Computed values

a collision-limit estimate on ωB97M(2)//PBE0-D3(BJ) predicts that the gas-phase reaction GeHMe3 → GeHMe2 + Me (remark: not checked against measurements) has an upper bound on log10(k∞/s⁻¹) at 200 °C of -18.7, an upper bound on log10(k∞/s⁻¹) at 300 °C of -12.2 and an upper bound on log10(k∞/s⁻¹) at 400 °C of -7.6.